{"formula": "Ta4Rh7Pt9", "sg": "P4/mmm", "xc": "DFT-r2SCAN", "volumetric mass density [g/cc]": 17.74, "energy above the lowest-energy combination of other phases [meV atom⁻¹]": 34, "cohesive energy of the solid [eV per atom]": 6.64, "electronic DOS g(EF) [per eV per atom]": 0.82}
{"formula": "CsSc6S9", "sg": "P-31m", "case": "no spin", "xc": "r²SCAN+rVV10", "volumetric mass density [g/cc]": 2.82, "cohesive energy of the solid [eV per atom]": 5.51, "electronic DOS g(EF) [per eV per atom]": 0.284}